Computed values

MgAg4Ga in P4/mmm by r²SCAN -> states at the Fermi level 0.24 per eV per atom
RbPu2Br6 in P-31m by r2SCAN+U -> site moments (Pu) 5.21 μB
Mo3PtB3 in Cmcm by r²SCAN -> reflectance (450 nm) 53 %, reflectance (550 nm) 60 %, reflectance (633 nm) 61 %, reflectance (650 nm) 61 %
C19H15BrO3 in P-1 by r2SCAN+rVV10 -> energy above hull 236 meV/atom, cohesive energy 5.16 eV/atom, density 1.65 g/cm³
Ca2ZnAl in Fm-3m by r²SCAN -> elastic constant (C11) 50.9 GPa, elastic constant (C12) 31.9 GPa, elastic constant (C44) 43.1 GPa
Ba2(OH)2ICl in P3m1 by HSE06 -> computed least direct gap 4.70 eV, computed band gap with spin-orbit coupling 4.35 eV, computed least direct gap with spin-orbit coupling 4.35 eV
Zn2As2O7 in C2/m by r2SCAN shifted to the HSE06 gap -> refractive index at long wavelengths 1.81, electronic permittivity 3.26, refractive index at 589 nm 1.83, birefringence at long wavelengths 0.018, birefringence at 589 nm 0.017, Abbe number 45
C32H32N2O3 in C2 by r2SCAN+rVV10 -> hole mass (along b) 7.4 m_e, hole mass (at 20° from c) 28 m_e, hole mass (at 20° from the normal to the bc plane) 33 m_e
BaCuCrSe3 in P21/m by r²SCAN -> formation energy -1.2 eV/atom
Rb2MgVBr6 in R-3m by r2SCAN+U+rVV10 -> mean Bader basin volume (Rb) 29.5 Å³, mean Bader basin volume (Mg) 5.7 Å³, mean Bader basin volume (V) 12.0 Å³, mean Bader basin volume (Br) 37.1 Å³
Pd7InSi2 in I4/mmm by r²SCAN -> states at the Fermi level 0.29 per eV per atom
CaPdAlSi2 in I-4m2 by r²SCAN (remark: metallic, and in good metals electrons carry most of the heat) -> electronic thermal conductivity by Wiedemann Franz at 300 K 51 W/(m K), bulk over shear modulus 1.80, longitudinal sound speed 6.38 km/s, transverse sound speed 3.60 km/s, mean sound speed 4.01 km/s, Debye temperature 459 K, minimum lattice thermal conductivity 1.1 W/(m K)